DFT results

compound & space group & case & method & remark & result \\
\hline
Al3CuRu2 & #129 & neutral B in an interstitial position (B_{i}), relative to the pure elements, supercell of 24 atoms & OFR2 & doubtful: it includes the strain energy of another functional's geometry & energy of formation 3.03 eV \\
Sc3Zr & - & (0001) film, about 8 Å thick & HSE06 & - & density of electronic states g(E) within roughly 0.2 eV on either side of the Fermi level 1.161 states/eV per atom \\
La3MoO6 & R-3 & neutral Cu interstitial, 40-atom cell, from the pure elements & r2SCAN+D3(BJ) & not the ground state; doubtful: it includes the strain energy of another functional's geometry & energy of formation 3.46 eV \\
AgNiSr3 & #2 & neutral B in an interstitial position (B_{i}), 30-atom simulation cell & PBEsol & - & density of electronic states g(E) within roughly 0.4 eV on either side of the Fermi level 0.784 states/eV per atom \\